DFT results

Compound	Symmetry	Method	Computed E_gap [eV]
CoNiZnSn	F-43m	DFT-LDA	0.0